Calculated properties

Crystal; Space group; measured; Method; Result
D019 Fe3Sn; P63/mmc; a = 5.46 Å (hP8); r²SCAN; "a-axis lattice constant 5.483 Å; unit-cell edge length c 4.349 Å; crystallographic density Dx 8.394 g cm⁻³; mean nearest-neighbour distance 2.541 Å"
LuCu2Si; Cmcm; -; GGA-PBEsol; heat of formation -0.48 eV/atom